First-principles data

At the DFT (r2SCAN) level, a (0001) slab of Ba3Sr3Ca in P6_3/m, No. 176 (thickness t = 3.4 Å) shows a surface energy of 0.38 J/m².